Computed values

| compound | space group | theory | remark | energy of mixing from MoSSe and MoTeSe in the Cm structure [meV/atom] |
|---|---|---|---|---|
| Mo3TeS2Se3 | Cm, No. 8 | rev-vdW-DF2 | doubtful: it includes the strain energy of another functional's geometry | 1.013 |